DFT (PBEsol) gives LaAsS2 [Cm] a transverse elastic wave velocity in the polycrystal of 1.821 km/s and a Debye temperature ΘD from the average sound velocity of 197.1 K.
DFT (PBEsol) predicts that KLiMg3O4 [Cm] has a transverse elastic wave velocity in the polycrystal of 3.976 km/s and a Debye temperature ΘD from the average sound velocity of 569.7 K.
DFT (PBEsol) gives Ba4Br5Sb [Immm] a transverse elastic wave velocity in the polycrystal of 1.550 km/s and a Debye temperature ΘD from the average sound velocity of 150.0 K.
SevenNet-0 (machine-learned potential) gives BiO4Rb2Sb [C2] a transverse elastic wave velocity in the polycrystal of 1.541 km/s and a Debye temperature ΘD from the average sound velocity of 180.2 K.
PET-OMat-S (machine-learned potential) gives ordered Sr2MgSb0.5As1.5 [Cm] a transverse elastic wave velocity in the polycrystal of 2.394 km/s and a Debye temperature ΘD from the average sound velocity of 252.5 K.
PET-OMat-S (machine-learned potential) predicts that Ga3Ge2Mg6Si [C2] has a transverse elastic wave velocity in the polycrystal of 2.391 km/s and a Debye temperature ΘD from the average sound velocity of 293.7 K.
DFT (PBEsol) predicts that Bi3O2S4Sb [Cm] has a transverse elastic wave velocity in the polycrystal of 1.844 km/s and a Debye temperature ΘD from the average sound velocity of 219.6 K.
DFT (PBEsol) gives ordered PtGeTe0.5S0.5 [P21] a transverse elastic wave velocity in the polycrystal of 2.630 km/s and a Debye temperature ΘD from the average sound velocity of 328.5 K.
DFT (PBEsol) gives Cd2KRbS4Sr [Cm] a transverse elastic wave velocity in the polycrystal of 1.870 km/s and a Debye temperature ΘD from the average sound velocity of 205.9 K.
DFT (r2SCAN) gives nickel diphosphide [P21/c] a transverse elastic wave velocity in the polycrystal of 4.132 km/s and a Debye temperature ΘD from the average sound velocity of 566.6 K.
DFT (PBEsol) gives AgCdCuSe2SiTe2 [P1] a transverse elastic wave velocity in the polycrystal of 1.817 km/s and a Debye temperature ΘD from the average sound velocity of 205.4 K.
PBEsol+D3(BJ)-ATM gives AlCl8Cu2Sc [C2] a transverse elastic wave velocity in the polycrystal of 1.675 km/s and a Debye temperature ΘD from the average sound velocity of 195.7 K.
DFT (PBEsol) predicts that BaSrB2Se5 [P1] has a transverse elastic wave velocity in the polycrystal of 1.299 km/s and a Debye temperature ΘD from the average sound velocity of 140.5 K.
DFT (PBEsol) gives Al3GaGeAs2Se [Cm] a transverse elastic wave velocity in the polycrystal of 2.958 km/s and a Debye temperature ΘD from the average sound velocity of 343.4 K.
DFT (PBEsol) predicts that ordered GaP0.25As0.25Sb0.5 [Pmm2] has a transverse elastic wave velocity in the polycrystal of 2.654 km/s and a Debye temperature ΘD from the average sound velocity of 300.9 K.
DFT (PBEsol) gives AsBa4BrSe2 [P2/m] a transverse elastic wave velocity in the polycrystal of 2.005 km/s and a Debye temperature ΘD from the average sound velocity of 201.4 K.
DFT (PBEsol) gives ordered Sc0.5In0.25Al0.25N [Cmmm] a transverse elastic wave velocity in the polycrystal of 5.120 km/s and a Debye temperature ΘD from the average sound velocity of 762.2 K.
HSE03 predicts that Rb3AgI2 [Immm] has a transverse elastic wave velocity in the polycrystal of 1.162 km/s and a Debye temperature ΘD from the average sound velocity of 103.3 K.
DFT (PBEsol) gives HgMgPbSnTe4 [P2/m] a transverse elastic wave velocity in the polycrystal of 1.542 km/s and a Debye temperature ΘD from the average sound velocity of 166.8 K.
hybrid DFT (HSE06) gives NScZr2 [Cmmm] a transverse elastic wave velocity in the polycrystal of 2.441 km/s and a Debye temperature ΘD from the average sound velocity of 311.4 K.
hybrid DFT (HSE06) gives AuTa [Cmcm] a transverse elastic wave velocity in the polycrystal of 1.690 km/s and a Debye temperature ΘD from the average sound velocity of 219.2 K.
DFT (PBEsol) predicts that ordered Mg0.4Cd0.4Hg0.2Se [Imm2] has a transverse elastic wave velocity in the polycrystal of 1.680 km/s and a Debye temperature ΘD from the average sound velocity of 186.8 K.
DFT (PBEsol) predicts that Ag2HgSSiTe3 [Cm] has a transverse elastic wave velocity in the polycrystal of 1.343 km/s and a Debye temperature ΘD from the average sound velocity of 147.8 K.
hybrid DFT (HSE06) gives AgMoTaW [Pmmm] a transverse elastic wave velocity in the polycrystal of 2.042 km/s and a Debye temperature ΘD from the average sound velocity of 269.8 K.
EAM (force field) gives Ni5Pd3Ag2 [C2] a transverse elastic wave velocity in the polycrystal of 1.961 km/s and a Debye temperature ΘD from the average sound velocity of 275.1 K.
PET-OMat-S (machine-learned potential) gives Al4C2FeMn3Y2 [Fmmm] a transverse elastic wave velocity in the polycrystal of 4.345 km/s and a Debye temperature ΘD from the average sound velocity of 591.6 K.
SevenNet-l3i5 (machine-learned potential) gives ordered SrSb0.5As2.5 [Cm] a transverse elastic wave velocity in the polycrystal of 1.375 km/s and a Debye temperature ΘD from the average sound velocity of 152.3 K.
DFT (PBEsol) predicts that Ag2AuRbS2 [C2/m] has a transverse elastic wave velocity in the polycrystal of 1.160 km/s and a Debye temperature ΘD from the average sound velocity of 127.2 K.
DFT (PBEsol) predicts that Na2SiP2 [Ibam] has a transverse elastic wave velocity in the polycrystal of 2.462 km/s and a Debye temperature ΘD from the average sound velocity of 295.1 K.
DFT (PBEsol) predicts that ordered BeCdSe0.5Te1.5 [Fmm2] has a transverse elastic wave velocity in the polycrystal of 2.037 km/s and a Debye temperature ΘD from the average sound velocity of 228.3 K.
DFT (PBEsol) predicts that Cd3PbTe4 [Cm] has a transverse elastic wave velocity in the polycrystal of 1.109 km/s and a Debye temperature ΘD from the average sound velocity of 114.8 K.
PET-OMAD-S (machine-learned potential) gives Cu2NaPS2Se2 [Fmm2] a transverse elastic wave velocity in the polycrystal of 2.125 km/s and a Debye temperature ΘD from the average sound velocity of 262.1 K.